Simulation summary

the reaction CH3NCH* → CH3N* + CH* on Al-terminated Ni2Al3(10-11) by rev-vdW-DF2 => C–N distance in the transition state, breaking bond 2.21 Å, magnitude of the imaginary frequency at the transition state in the rigid-slab approximation 283 cm-1, net QTAIM charge on the adsorbate in the transition state -2.91 e, ZPE correction to Ea,fwd -0.10 eV
the reaction CH2NH2* → CH2* + NH2* on Co/Si-terminated CoSi2(110) by rev-vdW-DF2 => C–N distance in the transition state, breaking bond 2.12 Å, magnitude of the imaginary frequency at the transition state in the rigid-slab approximation 477 cm-1, net QTAIM charge on the adsorbate in the transition state -1.11 e, ZPE correction to Ea,fwd -0.13 eV